crystal, case, method, remark, stable charge state in the p-type limit (E_F at the top of the 4H-SiC valence band) [e], defect charge state with the Fermi level at the conduction band edge of 4H-SiC [e]
near-interface C vacancy at nitrided SiO2 on the polar faces of 4H-SiC, "d = 3.8 Å into 4H-SiC, interface 1, 4H-SiC (0001) (Si face)/nitrided SiO2", r²SCAN, one site in one model; shallow levels aren't counted, 2, -2